Calculated properties

## Fe₃Cl₇ (iron chloride) (space group P1)
r²SCAN+U+rVV10 results
density ρ: 3.10 g cm⁻³
signed distance to the hull of all other phases (positive above): 22 meV atom⁻¹

## Pb₂CoTaO₆ (lead cobalt tantalum oxide) (space group I4mm)
DFT-r2SCAN results
density ρ: 9.09 g cm⁻³
cohesive energy (E_coh): 5.43 eV per atom

## Ba₂MnSnO₆ (barium manganese tin oxide) (space group R3̄m)
DFT-r2SCAN results
density ρ: 6.53 g cm⁻³
signed distance to the hull of all other phases (positive above): 75 meV atom⁻¹
cohesive energy (E_coh): 5.23 eV per atom

## MnSnF₄ (manganese tin fluoride) (space group I4₁md)
r²SCAN+U+rVV10 results
density ρ: 4.42 g cm⁻³

## SiAs₂O₅ (space group P4̄2₁m)
r²SCAN+rVV10 results
density ρ: 3.30 g cm⁻³
signed distance to the hull of all other phases (positive above): 97 meV atom⁻¹
cohesive energy (E_coh): 5.01 eV per atom

## Co5O8 (space group C2)
r²SCAN+U results
density ρ: 5.45 g cm⁻³
signed distance to the hull of all other phases (positive above): 99 meV atom⁻¹

## Rb₂YIO₆ (space group Fm3̄m)
DFT-PBE results
density ρ: 5.39 g cm⁻³
cohesive energy (E_coh): 4.19 eV per atom

## Mg₃Ni₄O₈ (magnesium nickel oxide) (space group R3̄m)
r²SCAN+U results
density ρ: 5.03 g cm⁻³
signed distance to the hull of all other phases (positive above): 2 meV atom⁻¹

## CsCl-type thallium monoiodide (space group Pm3̄m)
DFT-r2SCAN results
density ρ: 7.19 g cm⁻³
signed distance to the hull of all other phases (positive above): 20 meV atom⁻¹
cohesive energy (E_coh): 2.41 eV per atom
expt.: density 7.45 g/cm³ (cubic, calculated from unit cell), cohesive energy 98.9 kcal/mol, or 2.14 eV per atom (CsCl type)

## Pb2MgF6 (space group P-3)
r²SCAN+rVV10 results
density ρ: 7.73 g cm⁻³
signed distance to the hull of all other phases (positive above): 36 meV atom⁻¹
cohesive energy (E_coh): 4.47 eV per atom

## Mg₅Ag intermetallic (space group P6̄2m)
DFT-r2SCAN results
density ρ: 3.08 g cm⁻³
cohesive energy (E_coh): 1.97 eV per atom
density of states at the Fermi level: 0.26 per eV per atom

## V₂ReIr intermetallic (space group Fm3̄m), spin polarization neglected
DFT-r2SCAN results
density ρ: 14.54 g cm⁻³
cohesive energy (E_coh): 6.38 eV per atom
density of states at the Fermi level: 1.26 per eV per atom

## CdSiP2 (space group I-42d)
DFT-r2SCAN results
density ρ: 3.97 g cm⁻³
signed distance to the hull of all other phases (positive above): -114 meV atom⁻¹
cohesive energy (E_coh): 3.42 eV per atom
expt.: density 4 g/cm³ (chalcopyrite)

## 2H-LiNbS₂ (space group P6₃/mmc)
DFT-r2SCAN results
density ρ: 4.29 g cm⁻³
signed distance to the hull of all other phases (positive above): -62 meV atom⁻¹

## Ge₃SbI₅ (space group P3m1)
r²SCAN+rVV10 results
density ρ: 5.11 g cm⁻³
signed distance to the hull of all other phases (positive above): 51 meV atom⁻¹
cohesive energy (E_coh): 2.69 eV per atom

## PbAcNi₂O₆ (lead actinium nickel oxide) (space group Fm3̄m)
DFT-r2SCAN results
density ρ: 9.44 g cm⁻³
cohesive energy (E_coh): 4.96 eV per atom
density of states at the Fermi level: 0.381 per eV per atom

## xenotime YPO4 (space group I41/amd)
DFT-r2SCAN results
density ρ: 4.25 g cm⁻³
signed distance to the hull of all other phases (positive above): -193 meV atom⁻¹
cohesive energy (E_coh): 6.45 eV per atom
expt.: density 4.307 g/cm³ (xenotime (zircon type), 299 K, X-ray diffraction)

## Y₃Co₄B₄N₃ (space group I4/mmm)
DFT-PBE results
density ρ: 6.37 g cm⁻³
signed distance to the hull of all other phases (positive above): -5 meV atom⁻¹
cohesive energy (E_coh): 6.21 eV per atom
density of states at the Fermi level: 0.27 per eV per atom

## vanadium(IV) oxyfluoride (space group Pna2₁)
r²SCAN+U results
density ρ: 3.42 g cm⁻³
expt.: VOF2 (phase not stated): density 3.396 g/cm³ (293 K, pycnometry)

## Na₄Al₃Ti₃O₁₂Cl (space group P4̄3n)
DFT-r2SCAN results
density ρ: 2.32 g cm⁻³
signed distance to the hull of all other phases (positive above): 36 meV atom⁻¹
cohesive energy (E_coh): 5.74 eV per atom

## TlCrO₂ (thallium chromium oxide) (space group P2₁/m)
r²SCAN+rVV10 results
density ρ: 7.61 g cm⁻³
cohesive energy (E_coh): 4.78 eV per atom

## Tl₃PbSBr₃ (space group R3m)
optB88-vdW results
density ρ: 7.02 g cm⁻³

## Cs₂KAgF₆ (cesium potassium silver fluoride) (space group I4/mmm)
r²SCAN+rVV10 results
density ρ: 4.53 g cm⁻³
signed distance to the hull of all other phases (positive above): 44 meV atom⁻¹
cohesive energy (E_coh): 3.47 eV per atom

## VCrRh₆ intermetallic (space group Fm3̄m)
DFT-r2SCAN results
density ρ: 11.08 g cm⁻³
signed distance to the hull of all other phases (positive above): 13 meV atom⁻¹
cohesive energy (E_coh): 5.38 eV per atom
density of states at the Fermi level: 0.75 per eV per atom